Calculated properties

4H-SiC (P63mc), Ga on C's site, 4H polytype, hexagonal (h) C site, neutral, 1 unpaired electron
functional: HSE06
remark: rough, as its electronic state depends on the k-points; one k-point may split these falsely by several percent
on-site force constant of Ga (softest direction): 16.3 eV/Å²
on-site force constant of Ga (intermediate direction): 22.7 eV/Å²
on-site force constant of Ga (stiffest direction): 24.8 eV/Å²